* CsLaO2 (P63/mmc): HSE06 calculated Eg^dir 4.320 eV
* K3Bi (P63/mmc), on the lattice of K3Sb: GW (G₀W₀@PBE) calculated Eg^dir 0.482 eV